Computed values

PBEsol run on Ni3Al (Pm-3m), L12 structure, in tension along [100], other stresses relaxed finished: magnetic moment per 4-atom cell at 0% tensile strain = 0.72 Bohr magnetons, magnetic moment per 4-atom cell at 1% tensile strain = 0.72 Bohr magnetons, magnetic moment per 4-atom cell at 2.5% tensile strain = 0.70 Bohr magnetons, magnetic moment per 4-atom cell at 5% tensile strain = 0.64 Bohr magnetons, magnetic moment per 4-atom cell at 7.5% tensile strain = 0.56 Bohr magnetons, magnetic moment per 4-atom cell at 10% tensile strain = 0.46 Bohr magnetons
PBEsol run on Co (P63/mmc), under a constant hydrostatic pressure of 8 GPa, in tension along [0001], other stresses relaxed, stress and strain counted from the hydrostatic state (remark: past the first instability in PBEsol) finished: magnetic moment per 2-atom cell at 12.5% tensile strain = 3.29 Bohr magnetons, magnetic moment per 2-atom cell at 15% tensile strain = 3.32 Bohr magnetons, magnetic moment per 2-atom cell at 17.5% tensile strain = 3.36 Bohr magnetons, magnetic moment per 2-atom cell at 20% tensile strain = 3.38 Bohr magnetons, magnetic moment per 2-atom cell at 22.5% tensile strain = 3.41 Bohr magnetons, magnetic moment per 2-atom cell at 25% tensile strain = 3.43 Bohr magnetons
r2SCAN run on AlN (P6_3mc), ordered alloy with Te substituting for 1 of 8 N atoms, wurtzite phase, neutral Al8N7Te cell with P3m1 symmetry, under uniaxial tensile stress in the [0001] direction finished: magnetic moment per 16-atom cell at 8.8% tensile strain = 1 Bohr magnetons